{"formula": "Ni(CO)4 on Al/Ni-terminated NiAl(110) at an initial Al adatom coverage of 12.8 × 10¹⁴ cm⁻²", "case": "simulation cell of 0.94 nm² in the surface plane", "xc": "rev-vdW-DF2", "remark": "the surface itself rearranges; an adsorbed state may be short-lived", "shortest adsorbate-to-substrate Ni–Al bond distance [angstrom]": 2.48, "shortest adsorbate-to-substrate C–Al bond distance [angstrom]": 2.03, "shortest adsorbate-to-substrate O–Al bond distance [angstrom]": 1.85, "d_max(Ni-C) within the adsorbate [angstrom]": 2.15, "d_max(C-O) within the adsorbate [angstrom]": 1.53}